[HSE06] VCrWO6 (P4_2/mnm, #136), random substitutional alloy: theoretical band-gap energy = 2.21 eV
[HSE06] Al0.745Ga0.255As (F-43m, #216), random substitutional alloy: theoretical band-gap energy = 2.08 eV
[HSE06] Bi0.75Lu0.25VO4 (I4_1/amd, #141), random substitutional alloy: theoretical band-gap energy = 3.99 eV
[HSE06] Mg0.5Ni1.5V2O7 (P2_1/c, #14), random substitutional alloy: theoretical band-gap energy = 3.95 eV